First-principles data

Si3H8* → SiH3SiH2* + SiH3* on C54-TiSi2(111) (Si-terminated) with 15.4 F/nm² preadsorbed (surface cell area 1.36 nm²) was studied in harmonic transition-state theory on optB88-vdW//rev-vdW-DF2 (remark: the same calculation in rev-vdW-DF2 missed its lab check on clean surfaces' barriers; the layer has a lower arrangement that the search missed; the surface itself rearranges; counts from the reactant's rearranged layer; the top may be too high, as its layer is in a higher form than the reactant's; may include a further rebuilding of the surface; only an estimate, as no saddle converged), where its log10 of the unblocked reaction probability per gas-surface encounter at 300 °C (no blocking by the layer) equals -28.6.